[DFT-r2SCAN] RuCo2Zr3 (P4/mmm): orbital-resolved DOS at E_F for Zr 4d (eV⁻¹ per Zr atom) = 0.53, orbital-resolved DOS at E_F for Co 3d (eV⁻¹ per Co atom) = 0.19, orbital-resolved DOS at E_F for Ru 4d (eV⁻¹ per Ru atom) = 0.25
[DFT-r2SCAN] Hf2TiN3 (I4/mmm): orbital-resolved DOS at E_F for Hf 5d (eV⁻¹ per Hf atom) = 0.31, orbital-resolved DOS at E_F for Ti 3d (eV⁻¹ per Ti atom) = 1.10, orbital-resolved DOS at E_F for N 2p (eV⁻¹ per N atom) = 0.089
[DFT-r2SCAN] Bi2AgPd5 (I4/mmm): orbital-resolved DOS at E_F for Pd 4d (eV⁻¹ per Pd atom) = 0.28, orbital-resolved DOS at E_F for Ag 4d (eV⁻¹ per Ag atom) = 0.048, orbital-resolved DOS at E_F for Bi 6s (eV⁻¹ per Bi atom) = 0.069, orbital-resolved DOS at E_F for Bi 6p (eV⁻¹ per Bi atom) = 0.39
[r2SCAN+rVV10] Y6PTe5 (C2/m): orbital-resolved DOS at E_F for Y 4d (eV⁻¹ per Y atom) = 0.85, orbital-resolved DOS at E_F for P 3p (eV⁻¹ per P atom) = 0.021, orbital-resolved DOS at E_F for Te 5s (eV⁻¹ per Te atom) = 0.003, orbital-resolved DOS at E_F for Te 5p (eV⁻¹ per Te atom) = 0.060
[DFT-r2SCAN] ScHf3Si4 (Pm): orbital-resolved DOS at E_F for Sc 3d (eV⁻¹ per Sc atom) = 0.59, orbital-resolved DOS at E_F for Hf 5d (eV⁻¹ per Hf atom) = 0.62, orbital-resolved DOS at E_F for Si 3p (eV⁻¹ per Si atom) = 0.13
[DFT-r2SCAN] Cu2TiZrGe4 (P4mm): orbital-resolved DOS at E_F for Zr 4d (eV⁻¹ per Zr atom) = 0.81, orbital-resolved DOS at E_F for Ti 3d (eV⁻¹ per Ti atom) = 1.16, orbital-resolved DOS at E_F for Cu 3d (eV⁻¹ per Cu atom) = 0.14, orbital-resolved DOS at E_F for Ge 4s (eV⁻¹ per Ge atom) = 0.019, orbital-resolved DOS at E_F for Ge 4p (eV⁻¹ per Ge atom) = 0.25
[DFT-r2SCAN] Cu2SbTe (P-6m2): orbital-resolved DOS at E_F for Cu 3d (eV⁻¹ per Cu atom) = 0.15, orbital-resolved DOS at E_F for Sb 5s (eV⁻¹ per Sb atom) = 0.033, orbital-resolved DOS at E_F for Sb 5p (eV⁻¹ per Sb atom) = 0.80, orbital-resolved DOS at E_F for Te 5s (eV⁻¹ per Te atom) = 0.038, orbital-resolved DOS at E_F for Te 5p (eV⁻¹ per Te atom) = 0.38
[DFT-r2SCAN] NdNi9In2 (P4/mbm): orbital-resolved DOS at E_F for Nd 5d (eV⁻¹ per Nd atom) = 0.34, orbital-resolved DOS at E_F for Ni 3d (eV⁻¹ per Ni atom) = 0.80, orbital-resolved DOS at E_F for In 5s (eV⁻¹ per In atom) = 0.061, orbital-resolved DOS at E_F for In 5p (eV⁻¹ per In atom) = 0.26
[DFT-r2SCAN] AgRu2Zr3 (P4/mmm): orbital-resolved DOS at E_F for Zr 4d (eV⁻¹ per Zr atom) = 0.67, orbital-resolved DOS at E_F for Ru 4d (eV⁻¹ per Ru atom) = 0.31, orbital-resolved DOS at E_F for Ag 4d (eV⁻¹ per Ag atom) = 0.083
[DFT-r2SCAN] Ga3RhBa4 (Pmm2): orbital-resolved DOS at E_F for Ba 5d (eV⁻¹ per Ba atom) = 0.66, orbital-resolved DOS at E_F for Rh 4d (eV⁻¹ per Rh atom) = 0.44, orbital-resolved DOS at E_F for Ga 4s (eV⁻¹ per Ga atom) = 0.024, orbital-resolved DOS at E_F for Ga 4p (eV⁻¹ per Ga atom) = 0.79
[r2SCAN+rVV10] La8GeSb3Te4 (R-3m): orbital-resolved DOS at E_F for La 5d (eV⁻¹ per La atom) = 0.62, orbital-resolved DOS at E_F for La 4f (eV⁻¹ per La atom) = 0.097, orbital-resolved DOS at E_F for Ge 4s (eV⁻¹ per Ge atom) = 0.001, orbital-resolved DOS at E_F for Ge 4p (eV⁻¹ per Ge atom) = 0.11, orbital-resolved DOS at E_F for Sb 5s (eV⁻¹ per Sb atom) = 0.002, orbital-resolved DOS at E_F for Sb 5p (eV⁻¹ per Sb atom) = 0.082
[DFT-r2SCAN] Ba8SnGe2 (C2/m): orbital-resolved DOS at E_F for Ba 5d (eV⁻¹ per Ba atom) = 0.40, orbital-resolved DOS at E_F for Sn 5s (eV⁻¹ per Sn atom) = 0.014, orbital-resolved DOS at E_F for Sn 5p (eV⁻¹ per Sn atom) = 0.17, orbital-resolved DOS at E_F for Ge 4s (eV⁻¹ per Ge atom) = 0.017, orbital-resolved DOS at E_F for Ge 4p (eV⁻¹ per Ge atom) = 0.078